Mg2Mn(CN2)3 (space group P-3m1), temperature: 300, mass of: Mg, mass: 54.9 / Boltzmann equation in r2SCAN, with Mg's mass set to 54.9 / mean relative phonon linewidth at 300 K (BTE, r2SCAN, one element's mass changed): 1.80 % / wave-like tunneling fraction of the lattice thermal conductivity at 300 K from the Boltzmann transport equation in r2SCAN with the mass of one element altered: 5.00 % / Γ_4ph/Γ_total of heat-carrying phonons at 300 K (r2SCAN, BTE, mass of one element changed): 18.0 % / phonon MFP at 50% κL accumulation at 300 K from the r2SCAN BTE with the atomic mass of one element modified: 21.1 nm
Si8C8H3 (space group P63) / r2SCAN meta-GGA / ΔHf: -0.25 eV/atom
HgB2Se2 (space group P-3m1) / r2SCAN+rVV10 / mean atomic volume: 18.6 Å^3/atom
CrS (space group Cccm) / r2SCAN meta-GGA / theoretical bandgap energy: 1.12 eV
HfNbBi2 (space group P4mm) / r2SCAN+D4 / density: 10.94 g/cm³ / decomposition energy (negative if stable): -12 meV atom⁻¹ / DOS(EF): 0.32 per eV per atom
Cs2CdGeTe4 (space group C2/c) / HSE06 hybrid DFT / theoretical bandgap energy: 1.31 eV
Mg3In2B2 (space group P-6m2) / r2SCAN meta-GGA / theoretical bandgap energy: 0.00 eV
W5MoTe12 (space group P-62m), temperature: 300 / derived from AMSET without the carriers' screening of phonons (r2SCAN's bands fitted to HSE06's, with spin-orbit coupling), and from the phonons' Boltzmann equation (r2SCAN+rVV10) / maximum n-type thermoelectric figure of merit at 900 K (κL scaled from 300 K): 0.93
BeAl2O4 (space group Pnma) / r2SCAN meta-GGA / density: 3.71 g/cm³ / decomposition energy (negative if stable): -16 meV atom⁻¹ / E_coh per atom: 6.42 eV/atom [measured: density 3.6997 g/cm³ (chrysoberyl, orthorhombic, X-ray)]
wurtzite ZnSe (space group P63mc) / r2SCAN+rVV10 / compression modulus: 67 GPa [measured: ZnSe (cubic ZnS type, F-43m): bulk modulus 60 GPa (mean cation polyhedral modulus, equals crystal's by symmetry)]
Ag2Ge2Sb2Se5S (space group P21), (101) surface / r2SCAN meta-GGA / surface formation energy: 0.19 J m⁻²
SrAg2Si2 (space group I4/mmm), spin-orbit: if heavy / r2SCAN meta-GGA / line resistivity at 8 nm linewidth and 300 K (square cross-section, r2SCAN with any spin-orbit coupling correction): 21.8 micro-ohm cm
pentaniobium trisilicide (space group I4/mcm) / r2SCAN with the coupling to phonons / r2SCAN electronic specific heat coefficient γ, including any spin-orbit correction: 13.67 mJ/(mol K²)
FeAl2V3O12 (space group C2/m) / HSE06, on the structure from r2SCAN+U, of the electrons alone, at long wavelengths / n: 2.174 / birefringence: 0.214
SnGeS2 (space group P21), (10-1) surface / r2SCAN+rVV10 / surface formation energy: 0.40 J m⁻²
LiC5 (space group Cmmm) / r2SCAN meta-GGA / mean atomic volume: 8.3 Å^3/atom
HgTe6 (space group C2) / perturbation theory (r2SCAN) / AMSET input high-frequency relative permittivity: 24.2
BiSb3Te6 (space group R-3m) / r2SCAN+rVV10 / ΔHf: -0.17 eV/atom
Ag6GeO4(SO4) (space group I41/amd) / r2SCAN meta-GGA / compression modulus: 80 GPa
ErMn2H6 (space group F-43m), temperature: 300 / Boltzmann equation in r2SCAN / mean relative phonon linewidth at 300 K (r2SCAN): 25.0 %
CuBO2 (space group I-4m2), temperature: 300, grain: 20 / r2SCAN meta-GGA / LTC in the direction of easiest heat flow at 300 K from the phonon Boltzmann equation at the r2SCAN level: 116.95 W/m-K / average LTC at 300 K excluding isotope scattering, from r2SCAN Boltzmann transport calculations: 102.10 W/m-K / Γ_4ph/Γ_total of heat-carrying phonons at 300 K (r2SCAN, BTE): 13.4 % / Λ50 at 300 K (phonon BTE, r2SCAN): 66.0 nm / r2SCAN-BTE κl ∥ a at 300 K: 116.95 W/m-K / BTE-calculated b-direction phonon thermal conductivity κph at 300 K in r2SCAN: 116.95 W/m-K
La2ZnO2 (space group I4/mmm) / r2SCAN, for the best-conducting or the mean polarisation (remark: above a zero of ε1 at 1.94 eV that is too damped to count) / lowest plasmon energy for the most conductive or the average polarisation: 2.65 eV
MgZnS2 (space group I-42d), (103) surface / r2SCAN meta-GGA / surface formation energy: 0.74 J m⁻²
orthorhombic SrNbO3 / r2SCAN meta-GGA / ΔHf: -3.10 eV/atom